Simulation summary

We ran DFT-PBEsol on AgAuMg2 [No. 123] and found that its density of states within about 0.2 eV of the Fermi level is 0.279 states/eV per atom, its mean Fermi velocity is 11.86 10⁵ m/s, its shear modulus (Hill average) is 32.51 GPa, its Young's modulus (Hill average) is 86.32 GPa, its elastic constant C11 is 142.7 GPa and its elastic constant C12 is 33.23 GPa.
We ran DFT-HSE06 on Al3YO6 [No. 146] (+0.75% [0001] uniaxial strain) and found that its calculated smallest direct gap is 6.982 eV, its energy relative to the unstrained cell is 0.486 meV/atom and its uniaxial stress, positive in tension is 2.191 GPa.
When Hf3ZrCN3 [No. 38] is calculated with TM, the density of states within about 0.2 eV of the Fermi level is 0.261 states/eV per atom.
We ran DFT-HSE06 on Al4W2Nb5Ti [No. 107] and found that its volume is 16.5 Å³ per atom.
When La3YO4Br2I2 [I4mm] is calculated with r²SCAN+D3(BJ), the density is 5.784 g/cm³, the mean distance to the nearest neighbour is 2.640 Å, the lattice constant a is 5.755 Å, the lattice constant c is 17.04 Å, the mean distance from Y to its 4 nearest neighbours is 2.239 Å and the mean distance from La to its 4 nearest neighbours is 2.387 Å.
When Zr2Rh3Si [R-3m] is calculated with DFT-PBEsol, the resistivity times mean free path, ρλ (in the basal plane) is 16.95 10⁻¹⁶ Ω m², the resistivity times mean free path, ρλ (along c) is 6.911 10⁻¹⁶ Ω m², the Poisson's ratio (Hill average) is 0.314, the longitudinal speed of sound in a polycrystal is 5.981 km/s, the transverse speed of sound in a polycrystal is 3.115 km/s and the elastic Debye temperature is 415.4 K.
We ran DFT (LDA) on BiHgCsBr3Cl3 [No. 1] (lattice fixed to that of RbHgBiBr3Cl3) and found that its calculated smallest direct gap is 2.619 eV.
We ran DFT (LDA) on Sc5In3N8 [Immm] and found that its calculated band gap is 0.53 eV.
When Sc3CuAs2Te2 [No. 115] is calculated with BEEF-vdW, the formation energy is -0.76 eV per atom.
We ran PBE0-1/3 on Ba3Al4O9 [R-3m] and found that its calculated smallest direct gap is 7.219 eV.
We ran DFT-HSE06 on Al2InScN4 [No. 160] (+1.5% (0001) biaxial strain) and found that its calculated smallest direct gap is 3.706 eV.
When CuCa [No. 63] is calculated with BEEF-vdW, the density of states within about 0.2 eV of the Fermi level is 0.579 states/eV per atom and the mean Fermi velocity is 5.232 10⁵ m/s.